Crystal	Space group	Case	Functional	Remark	Net moment [μB/atom]	experiment
Mn4FeIr3	I4/mmm, #139	-	rMS-RPBEl	-	1.88	-
CoPtNi2	P4/mmm	-	PBEsol+SOC	-	0.87	-
Na2MnF6	P-31m	spins alternating (11-20) planes	TM	-	0.00	-
TaMnIrNi	Pmmm, #47	-	hybrid DFT (HSE06)	-	0.71	-
Hf5WCo4	P4/mmm	-	DFT (r2SCAN)	-	0.34	-
BaCrSe3	Pm-3m, #221	-	DFT (r2SCAN)	not the ground state	0.57	-
SmMn2Sn2	I4/mmm, #139	in the SmMn2Ge2 lattice	hybrid DFT (HSE06)	-	2.68	-
Sr2MnBr6	R-3, #148	-	vdW-DF-C09	-	0.56	-
DyAgCu4	F-43m	+1% biaxial strain in the (111) plane	DFT-PBEsol	-	0.81	unstrained DyAgCu4 (AuBe5 type, F-43m): saturation moment per atom = 1.47 μB (polycrystal, 4.2 K, extrapolated to infinite field, Faraday magnetization)
HfTiV2Se2Te6	P1, #1	in the HfTiZr2Se2Te6 lattice	r2SCAN+D3(BJ)	-	0.23	-
Co4Pt5Cu	P4/mmm	-	GAM	-	1.02	-
FeNiF6	R-3, #148	-	DFT (LDA)	doubtful: the cells may be in different spin or electronic states, so their differences needn't come from the stated change	0.70	-